DFT results

At the DFT-PBE level, a Zn-on-Al substitution (ZnAl) (site 1 of 2) in InAl2P3 (#156) (1 in 8) (remark: doubtful: it includes the strain energy of another functional's geometry) shows a substitution energy of 1.34 eV. At the SevenNet-0 (machine-learned potential) level, a Bi-on-Pb substitution (BiPb) in altaite (PbTe) (1 in 16) shows a substitution energy of 0.52 eV. According to PW91, a Zn-on-Cd substitution (ZnCd) in Cs2CdSe2O6 (#166) (1 in 4) (remark: doubtful: it includes the strain energy of another functional's geometry) has a substitution energy of 0.01 eV. According to DFT-r2SCAN, B substituting for C in CaCN2 (R-3m) (1 in 8) has a substitution energy of 1.12 eV. According to DFT-PBE, Al substituting for Si in Cu2HgSiSe4 (I-4) (1 in 4) has a substitution energy of -1.02 eV. At the MACE-MPA-0 (machine-learned potential) level, a Si-on-Ge substitution (SiGe) in GeC7 (#215) (1 in 8) shows a substitution energy of -2.20 eV. According to optB88-vdW, a Ta-on-Nb substitution (TaNb) (site 2 of 2) in ordered NbW0.5Mo0.5S4 (#25) (1 in 4) has a substitution energy of -0.18 eV. At the DFT-PBEsol level, P substituting for O (4-fold site) in HfO2 (Pbca) (1 in 32) shows a substitution energy of 9.09 eV. At the DFT-r2SCAN level, an In-on-Mg substitution (InMg) (site 3 of 3) in ordered MgSe0.4Te0.6 (#12) (1 in 15) shows a substitution energy of 1.87 eV. At the DFT (LDA) level, an In-on-Sn substitution (InSn) in CdSnP2 (#160) (1 in 7) (remark: doubtful: it includes the strain energy of another functional's geometry) shows a substitution energy of -0.30 eV. According to DFT-PBE, a Ge-on-As substitution (GeAs) (site 5 of 5) in Ba7Ga4As9 (#59) (1 in 18) (remark: doubtful: it includes the strain energy of another functional's geometry) has a substitution energy of 1.47 eV. According to vdW-DF-C09, a Si-on-P substitution (SiP) in Ag5PS4Cl2 (#38) (1 in 4) (remark: doubtful: it includes the strain energy of another functional's geometry) has a substitution energy of -0.66 eV.